The reaction Ga-O + HCl → Ga-Cl + H-O of one molecule with one Ga-O bond in Ga₂O₃ glass (one typical bond, r = 2.01 Å, θ(Ga–O–Ga) = 107°/131° to it, nearest neighbors of attacked Ga: 6 O, of leaving O: 3 Ga) was studied in PBE0-D3(BJ) on r2SCAN+rVV10 geometries (remark: a learned potential made the glass; the molecule falls apart with no barrier), where its theoretical Γ-point band gap of the product supercell equals 4.54 eV.